| crystal | symmetry | method | density [g/cm³] | mean distance to the nearest neighbour [Å] | lattice constant a [Å] | lattice constant b [Å] | lattice constant c [Å] | mean distance from the Hf site to its 5 nearest neighbours [Å] |
|---|---|---|---|---|---|---|---|---|
| orthorhombic HfZrSr₂O₆ | Pmm2 | GGA-PBEsol | 6.417 | 2.160 | 4.104 | 8.212 | 4.153 | 2.046 |